Calculated properties

| compound | space group | functional | remark | formation energy [eV per atom] | experimental value |
|---|---|---|---|---|---|
| Ru2Co2PdNi3 | Pmm2 | DFT-PBEsol | - | 0.20 | - |
| FeCoPt | I4mm | DFT-PBEsol | - | -0.05 | - |
| CrN | P-6m2, No. 187 | DFT-PBEsol | - | -0.73 | CrN (Fm-3m): formation enthalpy -123.1 kJ/mol (298 K) |
| HfO2 | P-3m1, No. 164 | MACE-MPA-0 (machine-learned potential) | doubtful: it includes the strain energy of another functional's geometry | -3.52 | HfO2 (phase not stated): formation enthalpy -271.5 kcal/mol (298 K) |